| Crystal | Case | Method | Remark | O-H separation at the saddle point for the dissociating bond [Å] | Magnitude of the TS imaginary frequency with the slab atoms held fixed [cm^-1] | q_Bader(ads) at the TS [e] | ZPE correction to E_a,fwd [eV] |
|---|---|---|---|---|---|---|---|
| CH3CH2OH(a) → CH3CH2O(a) + H(a) on the Rh(111) surface with a preadsorbed fluorine density of 9.9 atoms/nm² | in-plane cell area 1.01 nm² | rev-vdW-DF2 | the barrier may be too high, as the path starts above the reactants' lowest state | 1.64 | 631 | -0.04 | -0.23 |